First-principles data

Crystal & Space group & System & Theory & Remark & Result & measured \\
\hline
InGa$_3$Se$_3$S & P3m1 & Cd$_{In}$, (0001) biaxial strain ε$_∥$ = +2% (ordered-cell indexing), 1 of 4 sublattice sites & r2SCAN+rVV10 & doubtful: it includes the strain energy of another functional's geometry & substitution energy 1.10 eV & - \\
Ca2SeTe & R-3m & (11-20) surface, 4.4 Å film & hybrid DFT (HSE06) & - & electron affinity 2.29 eV & - \\
TaGeSi & P3212 & (0001) surface, 13.3 Å film & DFT (PBE) & - & density of states within about 0.2 eV of the Fermi level 0.625 states/eV per atom & - \\
C15 LaRu$_2$ & - & - & DFT (PBE) & - & formation energy -0.09 eV/atom & - \\
(100) HfSiSe surface & P4/nmm & 3.6 Å thick film & DFT (r2SCAN) & - & electron affinity 4.80 eV & - \\
MnGa & - & thin film exposing the (101) face, film thickness ~9 Å, {111}-oriented with respect to the parent cubic axes & DFT (PBE) & - & calculated band gap 0.00 eV & - \\
cubic ScN & - & neutral N$_{i}$, supercell of 54 atoms & DFT (PBEsol) & - & density of states within about 0.4 eV of the Fermi level 0.086 states/eV per atom & - \\
(10-10) LiMg$_2$ surface & P-3m1 & 10.9 Å thick film & DFT (PBE) & doubtful: it includes the strain energy of another functional's geometry & surface energy 0.68 J/m2 & - \\
BaSrF$_4$ & R-3m & - & DFT (PBE) & - & lattice constant a 4.304 Å; lattice constant c 21.02 Å; density 4.447 g/cm³; mean distance to the nearest neighbour 2.574 Å; shortest distance between two atoms 2.522 Å & - \\
(110) cubic ZnTe surface & - & 15.0 Å thick film & PW91 & doubtful: it includes the strain energy of another functional's geometry & surface energy 0.25 J/m2 & surface energy = 0.56 J/m² ((110) face, fracture energy, fracture experiments) \\
(110) InAl$_2$N$_3$ surface & Cmc2$_1$ & 4.9 Å thick film & PBE0@PBE & - & electron affinity 3.38 eV & - \\
TaSi$_3$C$_4$ & P3m1 & - & DFT (PBE) & - & lattice constant a 3.151 Å; lattice constant c 10.66 Å; density 5.676 g/cm³; mean distance to the nearest neighbour 1.928 Å; mean distance from Ta to its 4 nearest neighbours 2.079 Å & - \\
InGa2AlAsN3 & Cm & - & DFT (PBEsol) & - & volume 16.2 Å³/atom & - \\
ScRh$_3$B & R-3m & Al$_{B}$, 1 in every 7 substituted & optB88-vdW & - & density of states within about 0.4 eV of the Fermi level 0.558 states/eV per atom & - \\
BiSbS3 & R3m & sheet, 2 layers & PBE+D3(BJ) & doubtful & electron affinity 5.19 eV & - \\
Pt$_6$TiSi$_2$ & P3 & - & DFT (PBEsol) & - & density of states within about 0.4 eV of the Fermi level 0.253 states/eV per atom & - \\
(11-20) CaFCl surface & P6$_3$/mmc & 7.8 Å thick film & HSE06@PBE & - & calculated smallest direct gap 6.848 eV & - \\
ZrHf$_2$S$_6$ & - & 2D form & DFT-LDA & - & ionization energy 6.50 eV & - \\
CoP2 & P21/c & (010) surface, 11.1 Å film & r2SCAN+rVV10 & - & ionization energy 5.39 eV & - \\
(100) WGeSi surface & C2/m & 4.1 Å thick film & DFT (PBE) & - & work function 4.90 eV & - \\
WMoSi4 & - & (100) film, about 9 Å thick ({110} on the underlying tetragonal axes), with Ta for the outermost Mo & DFT (PBE) & - & density of states within about 0.2 eV of the Fermi level 0.528 states/eV per atom & - \\
CoS$_2$ & Pa-3 & Se$_{S}$, dopant: Se, 6.25% & DFT (PBEsol) & - & density of states within about 0.4 eV of the Fermi level 0.596 states/eV per atom; spin polarisation near the Fermi level 17.79 %; largest spin moment on one atom 0.750 μB & - \\
InTe & P-6m2 & 2D form, 1L nanosheet & r2SCAN+D3(BJ) & - & mean distance to the nearest neighbour 2.815 Å; height between the outermost atoms 5.549 Å; lattice constant a 4.311 Å & - \\
WMoS$_2$Se$_2$ & Cm & 2D form, 1L nanosheet & PBE+D3(BJ) & doubtful & ionization energy 5.13 eV & - \\